DFT results

crystal, system, theory, remark, "Hf 4f7/2 BE (vs. E_vac of the adsorbate-free surface, one-point calibration to experiment) [eV]"
a-HfO₂ functionalized with OH at 6.7 groups/nm², "surface Hf atom (bonded to 7 O and H; 3.7 Å below the adsorbate-free surface's top heavy atom) beside intact adsorbed AlHMe2, adsorption density 0.84 nm⁻²", r2SCAN ΔSCF on r2SCAN+rVV10 geometries, "its lab check passed, but had no case like this; one small patch, and a learned potential made the glass; its calibration, in a metal, may not carry over; less sure for a transition metal in a compound", 20.85